Simulation summary

crystal, case, functional, "Q_Bader(adsorbate), net [e]", vacuum level shift ΔE_vac due to adsorption [eV]
"CO adsorbed on bare α-quartz SiO2(0001), closed by siloxane bridges", "coverage 0.70 per nm², intact", r2SCAN+rVV10, 0.00, 0.02